{"compound": "baddeleyite (zirconium oxide)", "system": "F_{i}–Ge_{Zr} center, charge 0, spin 1/2, about C1 symmetry, nucleus: Zr with 8 O at 2.05 to 2.38 Å, 2.23 Å from the atom with the most spin", "method": "HSE06", "remark": "a lower, rearranged state exists; the isotropic part is numerically unsure by about 3 MHz; the isotropic part lacks core polarization", "⁹¹Zr isotropic hyperfine coupling constant [MHz]": 13.4}
{"compound": "ordered Hf0.5Zr0.5O2", "space_group": "Pc", "system": "V_{O}–La_{Hf} center, polar orthorhombic phase, Hf and Zr in alternate (001) planes, charge 0, spin 1/2, on the O site with 2 Hf and 1 Zr at a mean 2.11 Å, about C1 symmetry, nucleus: Zr with 6 O at 2.04 to 2.23 Å, with the most spin", "method": "HSE06", "remark": "the isotropic part is numerically unsure by about 3 MHz; the isotropic part lacks core polarization", "⁹¹Zr isotropic hyperfine coupling constant [MHz]": -97.5}